First-principles data

compound & space group & theory & magnetic moment per atom [μ_B/atom] \\
\hline
AuPt$_9$Fe$_2$ & No. 123 & r²SCAN & 0.83 \\